Calculated properties

RhPd3Cu12 (space group P4/mmm) was studied in r2SCAN meta-GGA, where its optical reflectivity R at 450 nm equals 55 %, its optical reflectivity R at 550 nm equals 61 %, its optical reflectivity R at 633 nm equals 64 % and its optical reflectivity R at 650 nm equals 65 %. Within r2SCAN+U, Ir1 La1 Ni1 O6 (space group P312) is found to have a basal-plane hole effective mass of 10 m₀ and an effective mass of holes in the c direction of 10 m₀.